Calculations on one Sn solute atom at a substitutional site 4.0 Å under the FM Co(0001) surface with BEEF-vdW on rescaled rev-vdW-DF2 geometries (remark: the same calculation in rev-vdW-DF2 missed its lab check on pure metals) yield a substitution energy (Sn taken from solid α-Sn, Co returned to ferromagnetic solid Co) of 0.85 eV.
Calculations on an O vacancy with added 2 H near the interface of SiO2 on the polar faces of 4H-SiC (0.9 Å from interface 1 on the amorphous SiO<sub>2</sub> side, Si-face (0001) 4H-SiC/SiO<sub>2</sub> interface) with HISS (remark: one site in one model; a metastable level in HSE06; the passivant doesn't stay bonded at the defect; the same calculation in HSE06 missed its lab check) yield a transition level above valence band of 4H-SiC (+4/+3) of 0.64 eV and a transition level above valence band of 4H-SiC (+2/+1) of 2.75 eV.